Simulation summary

## MgSc2S3 (P-3m1)
r2SCAN meta-GGA results
r2SCAN pairing gap variation over the Fermi surface, with spin-orbit correction if any: 99 %
r2SCAN London penetration depth λ_L in the clean limit, including any SOC correction: 77 nm
clean-limit coherence length (r2SCAN, with any SOC correction): 138 nm
λ⟨ω²⟩ (r2SCAN, with any SOC correction): 268 meV²
logarithmic average phonon frequency ω_log in r2SCAN, including any spin-orbit correction: 18.1 meV